First-principles data

Calculations on initially unpassivated GaN(10-10) with chlorine adsorbed to an areal density of 8.1 atoms/nm² (0.99 nm² cell) with r2SCAN+rVV10 (remark: a rebuilt layer, which a real surface needn't reach) yield a mean Bader charge before the modification (surface Ga bonded to 1 Cl of the added atoms) of 1.62 e, a mean Bader charge after the modification (surface Ga bonded to 1 Cl of the added atoms) of 1.66 e, a mean length of the intact back bonds to N before the modification (surface Ga bonded to 1 Cl of the added atoms) of 1.909 Å and a mean length of the intact back bonds to N after the modification (surface Ga bonded to 1 Cl of the added atoms) of 1.901 Å.
With r2SCAN+rVV10, we obtain for AlN(0001), with OH on three in four of the top Al atoms and H2O on the rest, after adsorbing 4.0 HF per nm² (1.00 nm² cell) (remark: a rebuilt layer, which a real surface needn't reach; the polar slab has an unscreened field; the starting surface has a lower form) a mean Bader charge before the modification (lifted surface O bonded to 1 H of the added atoms) of -1.43 e and a mean Bader charge after the modification (lifted surface O bonded to 1 H of the added atoms) of -1.21 e.